Simulation summary

HSE06 on r2SCAN geometries gives an H atom (of a hydroxyl; nearest O at 0.972 and 2.28 Å; its O has Zn at 2.01 Å (which has 4 O), In at 2.26 Å (6 O), In at 2.29 Å (3 O)) at interstitial H (charge -1; as a hydroxyl; nearest metals Zn at 2.4 Å, Ga at 2.6 Å, In at 2.6 Å, In at 2.7 Å and Ga at 2.9 Å) in amorphous InGaZnO4 of low density (5.24 g/cm³) (remark: such values missed their lab check, which had only other elements; a learned potential made the glass; metals trap two of the electrons, and in HSE06 such forms are almost never as stable as charge +1) a quadrupole coupling C_Q of ²H of 0.282 MHz and a field-gradient asymmetry η of 0.04.